DFT results

rev-vdW-DF2 run on individual cobalt atom on otherwise adsorbate-free silicon (100) with rows of buckled dimers forming a p(2×2) structure (remark: the same calculation in r2SCAN+rVV10 missed its lab check on metal adatoms; the adatom is metastable, as it's lower once it enters or rearranges the surface; it lies within the top layers, so is no ordinary adatom) finished: adsorption energy relative to the free atom (negative = bound) = -4.332 eV
rev-vdW-DF2//r2SCAN+rVV10 run on amorphous TiO2 with 4.1 OH per 100 Å² of surface, reaction [C6H6N]* + Ti(NMe2)4 → NMe2* + [C6H6N]Ti(NMe2)3 (Ti(NMe2)4 = tetrakis(dimethylamido)titanium) at a full inhibitor layer of aniline (bound by aniline + OH* → C6H6N* + H2O; 2.7 per nm²), less one molecule per cell,, simulation cell cross-section 1.46 nm² (remark: not checked against measurements; one patch of a glass that a learned potential made) finished: ΔE, separated reactants → adsorbed products = -0.77 eV, reaction energy from the separated reactants to the separated products = -0.04 eV
r2SCAN run on corundum-type Ga2O3, V_O, uncharged (remark: a lower structure may have been missed; this charge state may not be the stable one) finished: shortest vacancy–Ga distance = 1.62 Å, distance of the 2nd closest Ga atom from the vacancy site = 1.64 Å, radial distance r from the vacancy to its 3rd to 4th nearest gallium atoms = 2.19 Å
HSE06 ΔSCF on r2SCAN+rVV10 geometries run on HfO2(-111) (monoclinic, fluorinated, F coverage 18.3 nm⁻²), surface Hf atom (bonded to 4 F and 4 O; 2.2 Å below the adsorbate-free surface's top heavy atom; one of 2 alike) beside reacted HfI4 (split into HfI3 (on F) and I (on Hf)), at a coverage of 0.76/nm² (remark: its lab check passed, but had no case like this; the surface is metastable, as it has a lower form; other products may be lower; less sure, as electrons probably drifted into a level that the hole pulls down; less sure for a transition metal in a compound) finished: Hf 4f7/2 BE shift from the substrate signal = 0.96 eV
ωB97M-V/SMD//B3LYP-D4 run on third intermediate in the aqueous cleavage of the Ge-O bond of GeF3-OGe(OH)3 (a cluster model of GeO2) by F⁻, 3 further explicit waters, etchant at 1 mol/L, associative path; at this point: adduct finished: Wiberg bond order (WBO) of the germanium–oxygen bond to the leaving group = 0.37, q_IAO(central Ge) = 1.84 e, IAO charge on the leaving O = -0.79 e
scalar-relativistic MP2 run on an isolated pair of neutral Ni and Ge atoms, lowest electronic state found, head-on collision, by centre-of-mass energy (remark: not checked against measurements; less sure, as one determinant describes the pair poorly) finished: internuclear separation at closest approach for E = 100 eV = 0.989 Å
r2SCAN on r2SCAN+rVV10 geometries run on a-SiO2 (1 OH per 6 Si, Si36O75H6 supercell), reaction Si-OH + HCl → Si-Cl + H2O of one molecule with one Si-OH bond, at one typical 1.62 Å bond of the attacked SiO4 unit, leaving O attached to 1 H and 1 Si, its other bond at 115° to this one (remark: not checked against measurements; the glass is a bond-switching model) finished: pre-reactive complex energy relative to the separated reactants (free molecule and empty glass) = 0.10 eV
r2SCAN ΔSCF run on glassy InGaZnO4, O atom (neighbours Ga at 1.89 Å (which has 6 O), In at 2.11 Å (5 O), In at 2.26 Å (4 O); 2.88 Å from the defect) at an O vacancy (charge 0; the missing O was bonded to 2 In and 1 Ga; nearest metals Ga at 1.7 Å, In at 1.9 Å, In at 2.7 Å, In at 3.5 Å and In at 3.6 Å) (remark: not checked against measurements; a learned potential made the glass) finished: O 1s BE shift vs. mean O BE of the defect-free film = -1.21 eV
LAK on r2SCAN geometries run on amorphous In-Ga-Zn oxide (In:Ga:Zn = 4:1:1), In atom (with a share of the trapped electrons; neighbours O at 2.16, 2.23, 2.37 and 2.38 Å; nearest metal In at 2.97 Å; 3.39 Å from the defect) at interstitial H (charge -1; as a hydroxyl; nearest metals In at 2.4 Å, Zn at 2.6 Å, In at 2.8 Å, In at 2.8 Å and In at 3.1 Å) (remark: such values missed their lab check, which had only other elements; a learned potential made the glass; metals trap two of the electrons, and in HSE06 such forms are almost never as stable as charge +1; includes a lasting rearrangement of the glass; the sign means little, as η is near 1) finished: ¹¹⁵In C_Q = -238 MHz, η (EFG) = 0.93
RPBE//r2SCAN+rVV10 run on α-AlF3(01-12) with a single AlF3 ad-unit, reaction Al(NMe2)* + F* + Ga(NMe2)3(g) → Al(NMe2)2* + GaF(NMe2)2(g) at the added Al atom (originally bonded to 5 F), 1.92 nm^2 surface supercell (remark: not checked against measurements) finished: ΔE_rxn for the ligand-uptake step = 0.56 eV
ωB97M-V/SMD//B3LYP-D4 with no outer waters run on [Pb(H2O)6]²⁺ + C2H7NO = [Pb(C2H7NO)(H2O)4]²⁺ + 2 H2O (aqueous), ligand, in any protonation state: ethanolamine (remark: this method missed its lab check; the method's mean absolute error on like measurements is 8.1 log units) finished: log stability constant (log₁₀ K) at 25 °C = 5.5, standard Gibbs free energy change for the reaction at 25 °C = -31.4 kJ mol⁻¹
scalar-relativistic CCSD(T) run on isolated Cl⁰–K⁰ atom pair, lowest electronic state obtained, classical binary collision, repulsive part of the potential only, energy in the centre-of-mass frame (remark: not checked against measurements) finished: momentum-transfer cross section at 100 eV = 3.55 Å², momentum-transfer cross section at 300 eV = 2.02 Å², momentum-transfer cross section at 1000 eV = 0.885 Å², momentum-transfer cross section at 3000 eV = 0.382 Å²
PBEsol on r2SCAN+rVV10 geometries run on bulk wurtzite Al0.67Sc0.33N, ordered alloy with zigzag chains of the rarer cation, at -2% biaxial strain in its (0001) plane (remark: not checked against measurements) finished: optical permittivity normal to (0001) = 5.62
rev-vdW-DF2//r2SCAN+rVV10 run on fluorine-passivated wurtzite ZnO(10-10) with 11.9 fluorine atoms per nm², ligand transfer F* + AlCl(CH3)2 → CH3* + AlFCl(CH3), which hands CH3 to a top Zn atom (originally bonded to 4 F and 1 O), 1.34 nm^2 surface supercell (remark: r2SCAN+rVV10 missed its lab check on barriers; a higher saddle may lie on the way; a lower path may exist; the surface is metastable, as it has a lower form) finished: barrier height measured from the adsorbed state = 0.99 eV, ETS relative to the separated reactants = -0.70 eV, reverse barrier height referenced to the adsorbed products = 1.31 eV, overall activation barrier including product desorption (maximum energy increase from any state to a subsequent one) = 1.58 eV
HSE06 on r2SCAN geometries run on amorphous In-Ga-Zn oxide (In:Ga:Zn = 1:1:2), O atom (bonded to 2 In and 2 Zn; 3.24 Å from the defect) at an O vacancy (charge +2; the missing O was bonded to 2 In and 2 Zn; nearest metals In at 2.0 Å, Zn at 2.4 Å, In at 2.5 Å, Zn at 3.2 Å and Zn at 3.3 Å) (remark: such values missed their lab check; a learned potential made the glass; includes a lasting rearrangement of the glass; the sign means little, as η is near 1) finished: ¹⁷O NMR quadrupolar coupling parameter C_Q = -1.81 MHz
r2SCAN ΔSCF run on amorphous phase of In-Ga-Zn-O with 5:1:3 cation stoichiometry, Zn atom (neighbours O at 1.92, 1.95 and 1.99 Å; H at 1.71 Å; nearest metal In at 3.21 Å; 1.71 Å from the defect) at interstitial H (charge -1; as H on metal; nearest metals Zn at 1.7 Å, In at 1.9 Å, In at 2.9 Å, Zn at 3.1 Å and In at 3.5 Å) (remark: not checked against measurements; a learned potential made the glass; usually not the lowest form at this charge; includes a lasting rearrangement of the glass; without the cell's charged background, about 0.2 eV higher per unit of positive charge) finished: Zn 2p BE shift vs. mean Zn BE of the defect-free film = -0.10 eV
RPBE//rev-vdW-DF2 run on the reaction SiCl2N(CH3)2* → N(CH3)2* + SiCl2* on Ni-terminated δ-Ni2Si(100) (axes b < a < c) (remark: not checked against measurements) finished: ΔE_rxn (species adsorbed separately) = 0.50 eV
r2SCAN + Boltzmann transport with a constant mean free path run on La2MgNi2 [P4/mbm], r2SCAN structure (remark: not checked against measurements) finished: three-axis average of the transverse orbital MR at a field-mean free path product of 100 T nm = 2.2 %, three-axis average of the transverse orbital MR at a field-mean free path product of 1000 T nm = 46 %, orbital contribution to the longitudinal magnetoresistance at Bλ = 100 T nm, averaged over x, y and z = 1.3 %, orbital contribution to the longitudinal magnetoresistance at Bλ = 1000 T nm, averaged over x, y and z = 25 %
B3LYP-D4/C-PCM run on second transition state in the aqueous cleavage of the Si-Si bond of Si(SiH3)(OH)F-SiH3 (a cluster model of silicon) by HF, 3 further explicit waters, etchant at 1 mol/L, associative path; at this point: Si-Si breaks finished: distance between the central Si and the leaving Si = 3.235 Å, imaginary frequency magnitude = 42 1/cm
detailed balance with unit sticking on r2SCAN+rVV10//rev-vdW-DF2 run on NHNH on Mo(321) (remark: the same calculation in rev-vdW-DF2 missed its lab check on binding energies) finished: base-10 logarithm of the desorption rate constant in s⁻¹ at 200 °C = -23.4, base-10 logarithm of the desorption rate constant in s⁻¹ at 300 °C = -16.3, base-10 logarithm of the desorption rate constant in s⁻¹ at 400 °C = -11.4
r2SCAN+rVV10//rev-vdW-DF2 run on cyclo[CH2CH2CHCHCH](ads) on Ir(211) (remark: the same calculation in rev-vdW-DF2 missed its lab check) finished: reaction energy of formation from gaseous CH4 and gaseous H2 = 3.00 eV
r2SCAN+rVV10 run on 2×1 dimer-reconstructed (100) face of Si0.5Ge0.5, with one Cl bonded to each dimer atom, once it has adsorbed 19.6 × 10¹⁴ O cm⁻², 1.23 nm^2 surface supercell (remark: a rebuilt layer, which a real surface needn't reach; one random arrangement of the alloy) finished: broken back-bond count per simulation cell = 33
r2SCAN on HSE06 geometries run on θ-Al2O3 [C2/m], oxygen–aluminum divacancy (Vac_O–Vac_Al), charge +1, spin 1, on the Al site with 4 O at a mean 1.77 Å and the O site with 3 Al at a mean 1.83 Å, about C1 symmetry finished: total spin population on the Al atoms = -0.03 electrons, total spin population on the O atoms = 2.03 electrons
LAK ΔSCF on r2SCAN geometries run on amorphous phase of In-Ga-Zn-O with 4:2:3 cation stoichiometry, O atom (of a hydroxyl; neighbours Zn at 2.02 Å (which has 3 O), Zn at 2.06 Å (5 O), In at 2.29 Å (5 O); H at 0.978 Å; 0.98 Å from the defect) at interstitial H (charge -1; as a hydroxyl; nearest metals Zn at 2.3 Å, Zn at 2.3 Å, Zn at 2.5 Å, In at 2.7 Å and In at 3.1 Å) (remark: a learned potential made the glass; it may ionize in a larger cell; metals trap two of the electrons, and in HSE06 such forms are almost never as stable as charge +1; without the cell's charged background, about 0.2 eV higher per unit of positive charge) finished: O 1s BE shift vs. mean O BE of the defect-free film = 1.51 eV